hafnium on the gallium site near the interface of a-HfO2 on a-InGaZnO4, 1.1 Å into the amorphous InGaZnO4 from interface 1, at a site bonded to 5 O | r2SCAN (remark: one site in one model; shallow levels aren't counted) | stable charge state across the a-InGaZnO4 band gap 1 e
V_Al + 3 H near the a-Al2O3/a-InGaZnO4 interface, 1.8 Å into the amorphous Al2O3 from interface 1 | HISS (remark: one site in one model; shallow levels aren't counted) | stable charge state across the a-InGaZnO4 band gap 0.00 e
interstitial-type F defect near the boundary of non-crystalline SiO2 on non-crystalline InGaZnO4, 1.7 Å into the amorphous InGaZnO4 from interface 2, bonded to 1 Ga + 1 Zn at charge +1, bonded to 1 In + 1 Zn at charge -1 | TASK (remark: one site in one model; shallow levels aren't counted; its depth differs with its charge) | stable charge state across the a-InGaZnO4 band gap -1 e